InRuO₄ (space group P2/c, monoclinic), (001) facet, 10.4 Å film by r²SCAN (remark: not the ground state) => ionization potential (IP) 5.90 eV
ScBiTe₃ (space group R3m, rhombohedral), isolated sheet, 2 layers by HSE06+D3 (remark: doubtful) => computed bandgap 0.35 eV
Zr₄As₃ (space group I-43d, cubic), neutral zirconium-site vacancy, 28-atom cell by HLE17 => average DOS within approximately ±0.4 eV of the Fermi level 0.655 states/eV per atom
Cd3HgS2Se2 (space group R3m), (11-20) surface, 6.3 Å film by HSE12 => E_vac − E_CBM 3.87 eV
Cd₃PbS₄ (space group Cm, monoclinic), (010) facet, 6.3 Å film by PBEsol => specific surface energy 0.34 J m⁻²
Mo₅V₃N₈ (space group P-3m1, trigonal), arsenic substitutional on nitrogen (next to 3 Mo and 3 V), 1 in 16 by HSE06 => average DOS within approximately ±0.4 eV of the Fermi level 0.346 states/eV per atom
Fe₂Si (space group P-3m1, trigonal), indium substitutional on silicon, 1 in 12 by r²SCAN (remark: doubtful) => ΔE_sub 2.37 eV
WTa₈ (space group I4/mmm, tetragonal), neutral nitrogen in an interstitial position, 27-atom cell, W-rich by r²SCAN => energy of formation -2.85 eV
SiWO₅ (space group C2/c, monoclinic), bismuth substitutional on silicon, 1 in 4 by GW (G0W0@r2SCAN) => computed maximum gap around the Fermi energy 1.945 eV, computed gap between the highest occupied and lowest unoccupied levels 0.933 eV
SnHgCa₂ (space group Fm-3m, cubic), cadmium substitutional on mercury, 1 in 8 by SG4 => ΔE_sub 0.50 eV
Au₆Pd₂Cr (space group C2/m, monoclinic), (100) facet, 11.5 Å film by PBEsol (remark: not the ground state) => total magnetic moment per atom 0.45 Bohr magnetons per atom
RhSr₂ (space group Fm-3m, cubic), (311) facet, 10.9 Å film by HSE06 (remark: doubtful: the cells may differ in a second way, such as a distortion that only some of them made, so their differences needn't come from the stated change) => average DOS within approximately ±0.2 eV of the Fermi level 0.548 states/eV per atom
InHf₂N (space group R-3m, rhombohedral), phosphorus substitutional on nitrogen, 1 in 7 by LDA (remark: doubtful: it includes the strain energy of another functional's geometry) => ΔE_sub 3.16 eV
La4CoSb2 (space group Cmmm) by PBEsol => ΔH_f -0.72 eV atom⁻¹
rutile SnO₂ by HSE06 => computed bandgap 2.93 eV [lab value: band gap = 3.6 eV (bulk)]
Ti5Zn2Ga5 (space group C2/m) by rMS-RPBEl (remark: doubtful: it includes the strain energy of another functional's geometry) => ΔH_f -0.41 eV atom⁻¹
Co₄FeHf (space group F-43m, cubic), neutral iron antisite on the hafnium site, 24-atom cell, from the pure elements by PBEsol => energy of formation 2.32 eV
Ti2Co3Al2 (space group R3m) by EAM (force field) (remark: doubtful: it relaxed to a cell whose proportions differ from the given one's by over 8%) => isotropic shear modulus μ (Hill approximation) 46.06 GPa, VRH-averaged elastic modulus E 121.8 GPa, elastic modulus C11 193.5 GPa, elastic modulus C12 85.31 GPa, elastic modulus C13 68.27 GPa, elastic modulus C33 195.9 GPa
ZnCd₂SeTe₂ (space group I-4m2, tetragonal), (100) facet, 4.4 Å film by PBEsol => ionization potential (IP) 5.34 eV
hexagonal LiO (space group P6₃/mmc, hexagonal), zinc substitutional on lithium (site 1 of 2), 1 in 36 by AM05 => total magnetization of the cell 0.925 Bohr magnetons, max. atomic spin moment m_s 0.058 Bohr magnetons
AuCu₃Eu₂Ge₄ (space group C222, orthorhombic) by PBEsol => total magnetic moment per atom 1.35 Bohr magnetons per atom
BiIrZr₆Sb (space group P-6, hexagonal) by PET-OMat-S (machine-learned potential) => isotropic shear modulus μ (Hill approximation) 46.40 GPa, VRH-averaged elastic modulus E 121.8 GPa, maximum phonon frequency at Γ (simulation cell) 214.9 1/cm, E_mix (ref. Zr₆IrSb₂ and Zr₆IrBi₂, both P-62m) -1.383 meV atom⁻¹, Poisson's ratio (Hill) 0.313, longitudinal sound velocity v_l (polycrystalline) 4.401 km/s
Sc3ZnGa3Ge2 (space group P-62m) by HSE06 => computed bandgap 0.00 eV
Al₂Ru₃Ir₅Ta₆ (space group I4mm, tetragonal) by rSCAN (remark: doubtful: it includes the strain energy of another functional's geometry) => ΔH_f -0.65 eV atom⁻¹